compound & space group & system & functional & result \\
\hline
CrSCl & I4_1md, no. 109 & - & r2SCAN+rVV10 & density 3.38 g/cc; energy relative to the most stable decomposition products 20 meV/atom; cohesive energy 3.99 eV per atom \\
Nb4O5 & Cmmm, no. 65 & - & r²SCAN & density 6.76 g/cc; energy relative to the most stable decomposition products 32 meV/atom; cohesive energy 6.83 eV per atom; D(E_F) 0.24 per eV per atom \\
Ba2CoInO5 & Imma, no. 74 & double counting: following, kelvin: 600 & PBEsol+DMFT at 600 K, paramagnetic & DMFT band gap in the paramagnetic phase 2.0 eV; maximum single-axis long-lived local moment of the paramagnetic phase from DMFT 3.6 μB; largest DMFT instantaneous local moment m_inst along the spin quantisation axis 3.68 μB \\
Y2O2(CN2) & P-3m1, no. 164 & - & r²SCAN & theoretical minimum direct energy gap 4.38 eV \\
SrOs2P2 & I4/mmm, no. 139 & - & PBE & average volume per atom 19 Å³ per atom \\
K2Mo4O13 & P-1 & - & DD-r2SCANH with spin-orbit coupling & theoretical energy band gap 6.0 eV \\
TlGa2F7 & C2/m, no. 12 & - & r2SCAN+rVV10 & average volume per atom 14 Å³ per atom \\
AlV2BO8 & C2, no. 5 & - & r²SCAN & electronic part of the relative permittivity at the r²SCAN level 3.03 \\